Calculated properties

1. GaAl4As3N2 in R3m: r2SCAN meta-GGA formation energy -0.46 eV/atom
2. Hf3 N3 Ti1 in R3m: r2SCAN+D3(BJ)-ATM formation energy -1.66 eV/atom
3. Mg2Cu3PtZn6 in Imm2: DFT-LDA (remark: doubtful: it includes the strain energy of another functional's geometry) formation energy -0.18 eV/atom
4. Mg2 Sr1 Y1 in Fm-3m: DFT-LDA formation energy -0.01 eV/atom
5. Y6SbAs3Se2 in C2: vdW-DF2 formation energy -1.58 eV/atom
6. NaYSeTe in R3m: WC formation energy -1.52 eV/atom
7. O8 Sc3 Y1 in Cm: HSE06 hybrid DFT formation energy -3.02 eV/atom
8. Mg2 O6 Sb1 Y1 in R3: AM05 (remark: doubtful: it includes the strain energy of another functional's geometry) formation energy -2.45 eV/atom
9. Pt1 Ru3 Sc2 in R-3m: GGA-PBEsol formation energy -0.51 eV/atom
10. ordered Ir3Si0.5Ge0.5 in I-42m: PET-MAD-S 1.6 (machine-learned potential) formation energy -0.23 eV/atom
11. O2 Pb1 in I4/m: SevenNet-0+D3(BJ) (machine-learned potential) formation energy -0.86 eV/atom; vs experimental value: O2 Pb1 (tetragonal, P42/mnm): formation enthalpy -277 kJ/mol
12. Ge1 Pd2 in I4/mmm: r2SCAN meta-GGA formation energy -0.45 eV/atom